BaCl4Pb (P4/mmm) by GAM => heat of formation -1.89 eV per atom
CrGeO3 (Pmma), ferromagnetically ordered by HSE06 (remark: doubtful: it includes the strain energy of another functional's geometry) => heat of formation -1.75 eV per atom
Ta3W4 (R3m) by r²SCAN => heat of formation -0.08 eV per atom
SSeW (P3m1) by r2SCAN+D3(BJ) => heat of formation -0.78 eV per atom
Ag2HfO4Rb2 (C222) by r²SCAN => heat of formation -1.63 eV per atom
Te6TiW2 (P-6m2) by MS1 (remark: doubtful: it includes the strain energy of another functional's geometry) => heat of formation -0.24 eV per atom
TiRhCoGa (F-43m) by SevenNet-0 (machine-learned potential) (remark: not the ground state) => heat of formation -0.70 eV per atom
zinc(II) selenide (ZnSe) (Fm-3m) by PBEsol => heat of formation -0.41 eV per atom; vs experiment: ZnSe (F-43m): formation enthalpy = -163 kJ/mol, or -0.8447 eV/atom (298 K)